DFT results

compound, space group, case, functional, remark, result
SnMnSb2O8(010) surface, Cmmm, 3.4 Å thick layer, LDA, not the ground state, total magnetic moment per atom 0.27 μB per atom
SrI2, Pbca, -, HISS, -, computed minimum direct band gap 5.274 eV
Hf3Ni2Si4, C2/m, -, HSE, -, ΔH_f -0.83 eV atom⁻¹
Co2Cu2Al intermetallic, R-3m, "substitutional silicon on the aluminum site (Si_Al), 1 out of 7", GGA-PBEsol, -, N(E) within ~0.4 eV of E_F 0.913 states/eV per atom
ordered Ga1.5Al0.5NAs, Pm, "neutral aluminum on the arsenic site (Al_As) (next to 1 Al and 3 Ga), 32-atom host supercell, chemical potentials taken from the elemental phases", rMS-RPBEl, doubtful: it includes the strain energy of another functional's geometry, formation energy 1.33 eV
KMnVF6, P312, "(11-20) surface, 10.9 Å film", WC, doubtful: it includes the strain energy of another functional's geometry, γ_surf 0.53 J/m²
Rh2Al5 intermetallic, P6_3/mmc, "substitutional zinc on the rhodium site (Zn_Rh) (12-fold site), 1 out of 8", r²SCAN+SOC, -, substitution energy 3.54 eV
L10 PtCo, P4/mmm, "substitutional molybdenum on the platinum site (Mo_Pt), 1 out of 16", LDA, doubtful: it includes the strain energy of another functional's geometry, substitution energy -0.04 eV
Sc8C4S2TeSe, Imm2, -, GGA-PBEsol, -, N(E) within ~0.4 eV of E_F 0.176 states/eV per atom; enthalpy of mixing ΔH_mix from the P-6m2 end members Sc4C2SSe and Sc4C2STe 12.03 meV per atom
TiAl2, Cmmm, "Ru substituting for Al (site 1 of 3), 12.5% Ru", v2-sregTM, -, N(E) within ~0.4 eV of E_F 0.700 states/eV per atom
A15 SnNb3, -, "substitutional antimony on the tin site (Sb_Sn), 1 out of 8", PET-OMAD-S (machine-learned potential), -, substitution energy -0.50 eV
Pt3NiCuAl7 intermetallic, Amm2, "neutral vacancy on the aluminum sublattice (V_Al) (site 2 of 5), 24-atom host supercell, chemical potentials taken from the elemental phases", r²SCAN+SOC, doubtful: it includes the strain energy of another functional's geometry, formation energy 2.60 eV